Calculated properties

monoclinic Cu2CdSiSeS3 (space group Cm); r²SCAN (remark: signs depend on the cell's orientation); piezoelectric stress coefficient e31 0.19 C m⁻²; piezoelectric stress coefficient e32 -0.13 C m⁻²; piezoelectric stress coefficient e33 0.08 C m⁻²; piezoelectric stress coefficient e35 -0.01 C m⁻²
TlPuVO6 (space group C2); r²SCAN (remark: without LO-TO splitting); highest Γ-point phonon frequency 903 cm⁻¹
rhombohedral MnSc2ZrS6 (space group R3), T = 300 K; r²SCAN; cutoff frequency for 50% of the phonon heat transport 51 cm⁻¹; cutoff frequency for 90% of the phonon heat transport 136 cm⁻¹
Zn3Se2S (space group Cc); r²SCAN; k²_max (thickness-shear mode) 0.0 %; thin-film piezo coefficient e31f (max.) 0.04 C m⁻²; largest energy harvesting figure of merit e31,f²/ε 0 GPa